| crystal | space group | case | theory | remark | result |
|---|---|---|---|---|---|
| rutile GeO$_2$ | #136 | initially in the rutile phase | DFT (PBE) | - | lowest optical-branch frequency at the BZ center (negative for an imaginary mode) 151.6 cm^-1 |
| tetragonal V$_3$Nb$_2$C$_5$ | #139 | - | PET-MAD-S 1.6 (machine-learned potential) | - | lowest optical-branch frequency at the BZ center (negative for an imaginary mode) 94.82 cm^-1 |
| rhombohedral AgBiS$_2$ | #166 | - | WC | - | lowest optical-branch frequency at the BZ center (negative for an imaginary mode) 79.60 cm^-1 |
| L12 Pd$_3$Au | - | - | DFT (PBE) | - | lowest optical-branch frequency at the BZ center (negative for an imaginary mode) 118.4 cm^-1 |
| tetragonal ScBiO$_2$Te | #107 | - | DFT (PBEsol) | - | lowest optical-branch frequency at the BZ center (negative for an imaginary mode) 56.97 cm^-1 |
| orthorhombic BaPbHf$_2$O$_6$ | #38 | - | DFT (PBEsol) | - | lowest optical-branch frequency at the BZ center (negative for an imaginary mode) -28.56 cm^-1; ⟨ε$_∞$⟩ 5.346; isotropically averaged refractive index n(λ → ∞) 2.312 |
| trigonal Ba$_3$O$_2$Se | #164 | - | SevenNet-0 (machine-learned potential) | - | lowest optical-branch frequency at the BZ center (negative for an imaginary mode) 45.06 cm^-1 |
| tetragonal K$_2$PdCl$_4$ | #123 | - | DFT (PBEsol) | - | lowest optical-branch frequency at the BZ center (negative for an imaginary mode) 76.91 cm^-1 |
| orthorhombic tridymite (SiO$_2$) | #20 | - | non-SCC DFTB (tight binding) | - | lowest optical-branch frequency at the BZ center (negative for an imaginary mode) 57.31 cm^-1 |
| rhombohedral Sc$_2$Se$_2$Te | #160 | - | MACE-MPA-0+D3(BJ) (machine-learned potential) | - | lowest optical-branch frequency at the BZ center (negative for an imaginary mode) 62.74 cm^-1 |
| orthorhombic CdZnSSe | #26 | uniaxial strain ∥ [010]: +1.2% | DFT (PBEsol) | - | lowest optical-branch frequency at the BZ center (negative for an imaginary mode) 35.64 cm^-1 |
| hexagonal TiNbCo$_6$ | #187 | - | MACE-MPA-0 (machine-learned potential) | - | lowest optical-branch frequency at the BZ center (negative for an imaginary mode) 100.8 cm^-1 |
| TiCuAl4 | Cmme | - | EAM (force field) | doubtful: it relaxed to a cell whose proportions differ from the given one's by over 8% | lowest optical-branch frequency at the BZ center (negative for an imaginary mode) -59.28 cm^-1 |
| tetragonal ZrSi$_3$ | #139 | - | PET-MAD-S 1.6 (machine-learned potential) | - | lowest optical-branch frequency at the BZ center (negative for an imaginary mode) 66.06 cm^-1 |
| CuPt-ordered InGaP2 | R3m | -0.75% biaxial strain in the (0001) plane | MACE-MPA-0+D3(BJ) (machine-learned potential) | - | lowest optical-branch frequency at the BZ center (negative for an imaginary mode) 64.92 cm^-1 |
| Sc3GaN4 | P4/mmm | - | DFT (PBEsol) | - | lowest optical-branch frequency at the BZ center (negative for an imaginary mode) 31.85 cm^-1 |